Calculations on BGO (bismuth germanate) with GW (G0W0 from r2SCAN) yield a theoretical minimum direct band gap of 5.67 eV, a spectral weight of the quasiparticle peak at the VBM of 0.78, a quasi-particle pole strength at the conduction band bottom of 0.83, a theoretical Eg (with SOC) of 5.17 eV and a theoretical SOC-corrected minimum direct gap of 5.22 eV. Experiment gives it a band gap of 4.1 eV (eulytite, 298 K, approximate).

With HSE, we obtain for Hf3ZrO8 (I-42m) a theoretical minimum direct band gap of 6.19 eV, a theoretical Eg (with SOC) of 6.16 eV and a theoretical SOC-corrected minimum direct gap of 6.20 eV.

With r²SCAN, we obtain for Cr1 Fe2 Si1 (Fm-3m, No. 225) a theoretical minimum direct band gap of 0.50 eV.

With r2SCAN+U, we obtain for Sr2PuVO6 (P21/c) a theoretical minimum direct band gap of 0.99 eV and a theoretical Eg (with SOC) of 0.81 eV.